DFT results

compound	system	functional	remark	result
non-crystalline In–Ga–Zn oxide with [In]:[Ga]:[Zn] = 4:2:3	O atom (bonded to 2 In and 2 Zn; 2.64 Å from the defect) at an O vacancy holding one H (charge +1; as H on metal; the missing O was bonded to 2 In and 1 Zn; nearest metals In at 2.0 Å, Zn at 2.1 Å, In at 2.1 Å, Ga at 3.5 Å and In at 3.5 Å)	r²SCAN	such values missed their lab check; a learned potential made the glass	¹⁷O NMR quadrupolar coupling parameter C_Q 1.60 MHz; asymmetry parameter of the nuclear quadrupole interaction 0.39
low-density non-crystalline InGaZnO₄ (mass density 5.24 g/cm³)	O atom (bonded to 1 In, 1 Ga and 1 Zn at 1.85 to 2.09 Å), pristine, quenched model 2	HSE06 on r²SCAN geometries	such values missed their lab check; a learned potential made the glass	¹⁷O NMR quadrupolar coupling parameter C_Q -3.02 MHz
non-crystalline In–Ga–Zn oxide with [In]:[Ga]:[Zn] = 1:1:4	O atom (bonded to 1 In, 1 Ga and 2 Zn; 3.25 Å from the defect) at an O vacancy (charge 0; the missing O was bonded to 4 Zn; nearest metals Zn at 1.5 Å, Zn at 1.8 Å, Zn at 1.9 Å, Zn at 2.8 Å and Zn at 3.3 Å)	HSE06 on r²SCAN geometries	such values missed their lab check; a learned potential made the glass	¹⁷O NMR quadrupolar coupling parameter C_Q -2.99 MHz
non-crystalline In–Ga–Zn oxide with [In]:[Ga]:[Zn] = 1:2:1	O atom (bonded to 1 In, 2 Ga and 1 Zn at 1.85 to 2.44 Å), pristine, quenched model 1	LAK on r²SCAN geometries	such values missed their lab check; a learned potential made the glass; the sign means little, as η is near 1	¹⁷O NMR quadrupolar coupling parameter C_Q -3.10 MHz
non-crystalline In–Ga–Zn oxide with [In]:[Ga]:[Zn] = 5:1:3	O atom (bonded to 1 In and 3 Zn; 3.49 Å from the defect) at an O vacancy holding one H (charge +1; as H on metal; the missing O was bonded to 3 In and 1 Zn; nearest metals In at 2.0 Å, In at 2.4 Å, In at 2.5 Å, Zn at 2.9 Å and In at 3.4 Å)	HSE06 on r²SCAN geometries	such values missed their lab check; a learned potential made the glass; the structure isn't a minimum in HSE06	¹⁷O NMR quadrupolar coupling parameter C_Q 3.28 MHz
non-crystalline In–Ga–Zn oxide with [In]:[Ga]:[Zn] = 1:3:6	O atom (bonded to 2 Ga and 2 Zn at 1.92 to 2.03 Å), pristine, quenched model 3	r²SCAN	such values missed their lab check; a learned potential made the glass	¹⁷O NMR quadrupolar coupling parameter C_Q -1.95 MHz; asymmetry parameter of the nuclear quadrupole interaction 0.64
a-In-Zn-O (cation ratio In:Zn = 1:5)	O atom (bonded to 1 In and 3 Zn; 3.44 Å from the defect) at interstitial H (charge -1; as H on metal; nearest metals Zn at 1.6 Å, Zn at 1.7 Å, Zn at 2.7 Å, Zn at 2.7 Å and Zn at 2.8 Å)	HSE06 on r²SCAN geometries	such values missed their lab check; a learned potential made the glass; usually not the lowest form at this charge; the sign means little, as η is near 1	¹⁷O NMR quadrupolar coupling parameter C_Q -2.80 MHz
non-crystalline In–Ga–Zn oxide with [In]:[Ga]:[Zn] = 2:2:1	O atom (bonded to 1 In and 2 Ga; 3.94 Å from the defect) at interstitial H (charge -1; as a hydroxyl; nearest metals Ga at 2.3 Å, In at 2.4 Å, In at 2.4 Å, Zn at 2.5 Å and Ga at 2.5 Å)	r²SCAN	such values missed their lab check; a learned potential made the glass; it may ionize in a larger cell; metals trap two of the electrons, and in HSE06 such forms are almost never as stable as charge +1	¹⁷O NMR quadrupolar coupling parameter C_Q 5.70 MHz; asymmetry parameter of the nuclear quadrupole interaction 0.16
a-In-Ga-O (cation ratio In:Ga = 1:2)	O atom (bonded to 1 In and 2 Ga at 1.87 to 2.14 Å), pristine, quenched model 2	r²SCAN with semicore states	such values missed their lab check; a learned potential made the glass	¹⁷O NMR quadrupolar coupling parameter C_Q 5.38 MHz
a-In-Zn-O (cation ratio In:Zn = 1:3)	O atom (bonded to 1 In and 4 Zn; 3.39 Å from the defect) at interstitial H (charge +1; as a hydroxyl; nearest metals Zn at 2.5 Å, Zn at 2.5 Å, Zn at 2.5 Å, Zn at 2.6 Å and Zn at 2.7 Å)	r²SCAN	such values missed their lab check; a learned potential made the glass	¹⁷O NMR quadrupolar coupling parameter C_Q 2.87 MHz; asymmetry parameter of the nuclear quadrupole interaction 0.42
a-In-Zn-O (cation ratio In:Zn = 1:2)	O atom (bonded to 2 In and 2 Zn; 3.56 Å from the defect) at an O vacancy holding one H (charge -1; as H on metal; the missing O was bonded to 2 In and 2 Zn; nearest metals Zn at 1.9 Å, Zn at 2.0 Å, In at 2.2 Å, In at 2.4 Å and Zn at 3.3 Å)	r²SCAN	such values missed their lab check; a learned potential made the glass; it may ionize in a larger cell; metals trap two of the electrons, and in HSE06 such forms are almost never as stable as charge +1	¹⁷O NMR quadrupolar coupling parameter C_Q -1.98 MHz; asymmetry parameter of the nuclear quadrupole interaction 0.83
non-crystalline In–Ga–Zn oxide with [In]:[Ga]:[Zn] = 10:1:1	O atom (bonded to 4 In; to 3 In without the defect; 2.70 Å from the defect) at interstitial H (charge -1; as H on metal; nearest metals In at 1.8 Å, In at 2.7 Å, In at 2.7 Å, In at 3.1 Å and In at 3.1 Å)	LAK on r²SCAN geometries	such values missed their lab check; a learned potential made the glass; usually not the lowest form at this charge	¹⁷O NMR quadrupolar coupling parameter C_Q -3.06 MHz
non-crystalline In–Ga–Zn oxide with [In]:[Ga]:[Zn] = 3:2:1	O atom (bonded to 2 In, 1 Ga and 1 Zn at 2.02 to 2.18 Å), pristine, quenched model 2	r²SCAN	such values missed their lab check; a learned potential made the glass	¹⁷O NMR quadrupolar coupling parameter C_Q -2.97 MHz; asymmetry parameter of the nuclear quadrupole interaction 0.20
non-crystalline In–Ga–Zn oxide with [In]:[Ga]:[Zn] = 4:1:1	O atom (bonded to 3 In at 2.03 to 2.20 Å), pristine, quenched model 3	LAK on r²SCAN geometries	such values missed their lab check; a learned potential made the glass	¹⁷O NMR quadrupolar coupling parameter C_Q 4.42 MHz
amorphous In-Ga-Zn oxide (In:Ga:Zn = 2:1:1)	O atom (of a hydroxyl; neighbours Ga at 1.87 Å (which has 4 O), In at 2.15 Å (4 O); H at 1.007 Å; 1.01 Å from the defect) at an O vacancy holding two H (charge +2; as one H on metal and a hydroxyl; the missing O was bonded to 1 In, 1 Ga and 2 Zn; nearest metals In at 1.8 Å, Zn at 2.0 Å, Zn at 2.2 Å, Ga at 2.4 Å and Zn at 3.6 Å)	r²SCAN	such values missed their lab check; a learned potential made the glass	¹⁷O NMR quadrupolar coupling parameter C_Q 6.21 MHz; asymmetry parameter of the nuclear quadrupole interaction 0.36
a-In-Ga-O (cation ratio In:Ga = 3:1)	O atom (bonded to 3 In and 1 Ga; 2.77 Å from the defect) at an O vacancy holding one H (charge -1; as H on metal; the missing O was bonded to 1 In and 2 Ga; nearest metals Ga at 1.7 Å, Ga at 1.9 Å, In at 2.0 Å, In at 3.2 Å and Ga at 3.2 Å)	r²SCAN	such values missed their lab check; a learned potential made the glass; it may ionize in a larger cell; metals trap two of the electrons, and in HSE06 such forms are almost never as stable as charge +1	¹⁷O NMR quadrupolar coupling parameter C_Q -2.78 MHz; asymmetry parameter of the nuclear quadrupole interaction 0.49